## N diffusion along the coincidence interface of Mo(110) with N-terminated wurtzite AlN(000-1), matched at 6:5 surface cells, rotated by 19.5°, AlN strained by 1.4% and -0.6%
RPBE results
remark: the same calculation in r2SCAN missed its lab check; an idealized interface
energy penalty for substitutional occupancy by N relative to its most stable state there: 0.08 eV
relative stability of the N interstitial (energy above the lowest-energy N state there): 0.00 eV